At the PBE0-D3(BJ)//ωB97X-D3(BJ) level, I atom loss from gaseous FeI₂ to form FeI (remark: not checked against measurements; a ground state's spin is unsure) shows a bond dissociation energy D_0 of 3.39 eV.
According to CCSD(T)//PBE0-D3(BJ), the gas-phase reaction POCl3 → POCl2 + Cl has a ΔH_diss(298 K) of the bond of 354.9 kJ mol⁻¹.
According to r2SCAN+rVV10//rev-vdW-DF2, MoO₂Br₂* dissociation to MoOBr₂* + O* on NH/Mo(110) with 7.1 NH species/nm² (cell cross-section 1.12 nm^2) (remark: the same calculation in rev-vdW-DF2 missed its lab check on clean surfaces' barriers; the layer has a lower arrangement that the search missed; the layer rearranges into a higher form than its reference, and a lower one may exist; the search may have missed a lower arrangement of the layer) has an E_TS relative to the gas-phase reactant of -4.86 eV and a transition-state destabilization relative to the clean surface, both energies referenced to the gas (positive = less stable) of 0.85 eV.
According to RPBE-D3//r2SCAN+rVV10, benzotriazole adsorbed on hydroxylated anatase TiO2(001), with 4.7 terminal OH per nm² (adsorbed without dissociation, 0.78/nm²) (remark: not checked against measurements; the real surface's reconstruction is left out) has an adsorption energy (negative if bound) of -0.95 eV.
According to r2SCAN meta-GGA, a vacancy on an O site in a stack of m-HfO₂(001) with Ti₃AlC(001) electrodes on both sides (in the m-HfO₂ dielectric, 6.9 Å from the terminating plane of the electrode at interface 1, first shell of 4 Hf, density per area 7.5×10¹³ cm⁻²) (remark: one site in one model; not checked against measurements) has an E_f(E_F,electrode) relative to molecular O₂ of 6.73 eV, a reaction energy for O scavenging from this site by the electrode, interstitial incorporation in its interior (negative = exothermic) of 2.57 eV, an energy cost of moving oxygen from this site into an existing carbon vacancy in the electrode (negative when favourable) of 1.11 eV and an energy to move O from this site to the nearer interface (negative if favorable) of 1.15 eV.
At the r2SCAN + Boltzmann transport with a constant relaxation time level, Hf₃Au₂Al intermetallic in Fd3̄m (cell and coordinates from the r²SCAN meta-GGA) (remark: this method missed its lab check on Hall coefficients for a constant mean free path) shows an ordinary R_H at 295 K (low-field limit, negative if electron-like) of 5.89 ×10⁻¹⁰ m³/C.
At the RPBE level, interstitial H at the Σ5 (310)[001] symmetric tilt grain boundary in fluorite CoSi2 (one solute atom per 0.89 nm²) (remark: not checked against measurements) shows a segregation energy for the energetically preferred site, interstitial solute in bulk CoSi₂ as reference (negative = stable segregation) of -0.70 eV.
At the transition-state theory with Eckart tunneling on ωB97M-V//ωB97X-D3(BJ) level, the vapor-phase ligand metathesis of SiH₂I₂ with SiH₂Cl₂ giving SiHClI₂ and SiH₃Cl (remark: not checked against measurements) shows a log10(k_∞/k_coll) at 100 °C of -29.5, a log10(k_∞/k_coll) at 200 °C of -24.4, a log10(k_∞/k_coll) at 300 °C of -21.1 and a log10(k_∞/k_coll) at 400 °C of -18.8.